First-principles data

crystal; space group; case; theory; remark; result
monoclinic HfO2; -; defect pair of a vacancy on the O sublattice and F incorporated on the O sublattice (V_O–F_O), on the O site with 4 Hf neighbours at a mean 2.20 Å and the O site with 3 Hf neighbours at a mean 2.08 Å, net spin 1 μB at charge +2 and 0 μB at charge +1, in a metastable form at charge +2; DFT (r2SCAN); "the pair isn't bound at some charges; from an extrapolated curve; such barriers missed their lab check, and real ones can be far lower"; classical capture barrier from the configuration-coordinate curves (electron capture at charge +2) 0.27 eV
wurtzite GaN; -; interstitial F (F_i), net spin 1 μB at charge 0 and 0 μB at charge -1; DFT (r2SCAN); "one charge is never the lowest (negative U); such barriers missed their lab check, and real ones can be far lower"; classical capture barrier from the configuration-coordinate curves (electron capture at charge 0) 0.04 eV
beta-Si3N4; P63/m, No. 176; Nb incorporated on the Si sublattice (Nb_Si), net spin 1 μB at charge -2 and 0 μB at charge -3; hybrid DFT (HSE06); "one charge is never the lowest (negative U); one vibration describes it poorly; such barriers missed their lab check, and real ones can be far lower"; classical capture barrier from the configuration-coordinate curves (electron capture at charge -2) 0.76 eV
c-Si; -; interstitial Ta (Ta_i), net spin 3 μB at charge +2 and 2 μB at charge +1; DD-r²SCAN; "the spin is unsure; from an extrapolated curve; such barriers missed their lab check, and real ones can be far lower"; classical capture barrier from the configuration-coordinate curves (electron capture at charge +2) 1.79 eV
beta-Ga2O3; C2/m; interstitial Ga, net spin 0 μB at charge +3 and 1 μB at charge +2; DD-r²SCAN; "one charge is never the lowest (negative U); the host also self-traps holes; such barriers missed their lab check, and real ones can be far lower"; classical capture barrier from the configuration-coordinate curves (hole capture at charge +2) 1.38 eV
4H-SiC; P63mc, No. 186; interstitial Ta (Ta_i), net spin 1 μB at charge +2 and 0 μB at charge +1; HISS; "from an extrapolated curve; such barriers missed their lab check, and real ones can be far lower"; "classical capture barrier from the configuration-coordinate curves (electron capture at charge +2) 1.36 eV; classical capture barrier from the configuration-coordinate curves (hole capture at charge +1) 2.35 eV"
cubic diamond (C); -; substitutional Ga (Ga_C), net spin 1 μB at charge 0 and 0 μB at charge -1; DD-r²SCAN; "from an extrapolated curve; such barriers missed their lab check, and real ones can be far lower"; classical capture barrier from the configuration-coordinate curves (hole capture at charge -1) 1.19 eV
α-quartz SiO2; -; defect pair of interstitial H and Ga incorporated on the Si sublattice (H_i–Ga_Si), net spin 1 μB at charge -1 and 0 μB at charge -2, in a metastable form at charge -1; HISS; "one charge is never the lowest (negative U); the pair isn't bound at some charges; one vibration describes it poorly; such barriers missed their lab check, and real ones can be far lower"; "classical capture barrier from the configuration-coordinate curves (electron capture at charge -1) 0.01 eV; Marcus capture barrier (electron capture at charge -1) 0.01 eV"